DFT results

We ran PBEsol on AlAgMg<sub>2</sub> (P6<sub>3</sub>/mmc) (lattice parameters set to Mg<sub>2</sub>PdAl values) and found that its density of states within about 0.2 eV of the Fermi energy is 0.273 states/eV per atom. When T′-phase CuLa<sub>2</sub>O<sub>4</sub> is calculated with HSE06, the density of states within about 0.2 eV of the Fermi energy is 0.084 states/eV per atom.